Co3Ir2Pt in P3m1 by r2SCAN → formation energy from the elements 0.01 eV atom⁻¹